compound & symmetry & case & expt. & functional & result \\
\hline
ThICl3 & I2_13, cubic & - & - & PBE & ρ 3.52 g/cm³; formation energy ΔE_cp relative to the most competing phases 46 meV per atom; energy of cohesion 4.31 eV atom⁻¹ \\
LaReC2 & Cmcm, orthorhombic & - & - & r2SCAN & ρ 9.18 g/cm³; energy of cohesion 6.91 eV atom⁻¹; electronic density of states at the Fermi level N(E_F) 0.54 per eV per atom \\
Eu2SiSe4 & P2_1, monoclinic & - & - & r2SCAN+rVV10 & ρ 5.77 g/cm³; formation energy ΔE_cp relative to the most competing phases -9 meV per atom; energy of cohesion 4.49 eV atom⁻¹ \\
SrBi2O6 & P-31m, trigonal & - & - & r2SCAN & ρ 6.92 g/cm³; formation energy ΔE_cp relative to the most competing phases 21 meV per atom; energy of cohesion 4.09 eV atom⁻¹ \\
A15 V3Ga & Pm-3n & - & density = 6.6 g/cm³ (A15 (Cr3Si type)) & PBE & ρ 6.75 g/cm³; formation energy ΔE_cp relative to the most competing phases -60 meV per atom; energy of cohesion 4.87 eV atom⁻¹; electronic density of states at the Fermi level N(E_F) 1.87 per eV per atom \\
Ta4AlC3 & P6_3/mmc, hexagonal & - & density = 12.92 g/cm³ (α, theoretical density from lattice parameters) & PBE & ρ 12.64 g/cm³; formation energy ΔE_cp relative to the most competing phases 0 meV per atom; energy of cohesion 8.03 eV atom⁻¹; electronic density of states at the Fermi level N(E_F) 0.35 per eV per atom \\
AsTe & P21/c & - & - & vdW-DF-cx & ρ 6.40 g/cm³; formation energy ΔE_cp relative to the most competing phases 80 meV per atom; electronic density of states at the Fermi level N(E_F) 0.40 per eV per atom \\
MgMn2Ni4Al & I4_1/amd, tetragonal & - & - & r2SCAN & ρ 6.61 g/cm³; formation energy ΔE_cp relative to the most competing phases 10 meV per atom; energy of cohesion 4.15 eV atom⁻¹; electronic density of states at the Fermi level N(E_F) 0.54 per eV per atom \\
Ca3Zn4Si2 & Cm, monoclinic & nonmagnetic calculation & - & r2SCAN & ρ 4.05 g/cm³; energy of cohesion 2.79 eV atom⁻¹; electronic density of states at the Fermi level N(E_F) 0.32 per eV per atom \\
KFeF4 & P2_1/c, monoclinic & - & - & r2SCAN+rVV10 & ρ 3.38 g/cm³; formation energy ΔE_cp relative to the most competing phases 17 meV per atom; energy of cohesion 4.40 eV atom⁻¹ \\
FeGe2SbO8 & Pm, monoclinic & - & - & r2SCAN+U & ρ 6.08 g/cm³; formation energy ΔE_cp relative to the most competing phases 52 meV per atom \\
Cs2Cr3ZrO12 & R32, rhombohedral & - & - & r2SCAN & ρ 3.70 g/cm³; energy of cohesion 5.11 eV atom⁻¹ \\
La2Hf2N7 & C2/m, monoclinic & - & - & r2SCAN & ρ 7.57 g/cm³; formation energy ΔE_cp relative to the most competing phases 312 meV per atom; energy of cohesion 6.02 eV atom⁻¹; electronic density of states at the Fermi level N(E_F) 0.27 per eV per atom \\
K3Ag(CN)3 & P-1 & - & - & PBEsol & ρ 1.88 g/cm³ \\
CsAl2F7 & Cmcm & - & - & r2SCAN+rVV10 & ρ 3.89 g/cm³; formation energy ΔE_cp relative to the most competing phases 15 meV per atom; energy of cohesion 5.22 eV atom⁻¹ \\
Cu2Be3S4 & C2 & - & - & r2SCAN & ρ 3.55 g/cm³; energy of cohesion 4.22 eV atom⁻¹ \\